[optB88-vdW//rev-vdW-DF2] the reaction H2O* + F* → HF* + OH* on Mo(321) precovered with 10.8 F per nm², 1.11 nm² cell (remark: the same calculation in rev-vdW-DF2 missed its lab check on clean surfaces' barriers; it binds differently on the clean surface): transition-state energy relative to that on the clean surface, both referenced to the gas phase = 1.27 eV
[r²SCAN+rVV10//rev-vdW-DF2] reaction Rh(C2H4)2(acac)* → Rh(C2H4)2* + acac* on Rh(211) precovered with 7.9 NH per nm², 1.78 nm² cell, acac: acetylacetonate (remark: the same calculation in rev-vdW-DF2 missed its lab check on clean surfaces' barriers; the slab's lower magnetic state isn't used; it binds differently on the clean surface): transition-state energy relative to that on the clean surface, both referenced to the gas phase = 3.19 eV
[RPBE//rev-vdW-DF2] CH₃CH(CH₃)OH* → CH₃CH(CH₃)O* + H* on Ru(0001) precovered with 2.9 CH₂CHCH₂/nm², slab area 1.02 × 10⁻¹⁴ cm² per cell (remark: it binds differently on the clean surface): transition-state energy relative to that on the clean surface, both referenced to the gas phase = 0.33 eV
[r²SCAN+rVV10//rev-vdW-DF2] reaction Ir(EtCp)(cod)* → Ir(EtCp)* + cod* on Ir(111) precovered with 1.2 (EtCp) per nm², 1.61 nm² cell, cod: 1,5-cyclooctadiene (remark: the same calculation in rev-vdW-DF2 missed its lab check on clean surfaces' barriers; a lower path, on which other bonds change too, may exist; DFT didn't follow the whole path; it binds differently on the clean surface; the clean surface's value is doubtful): transition-state energy relative to that on the clean surface, both referenced to the gas phase = 0.57 eV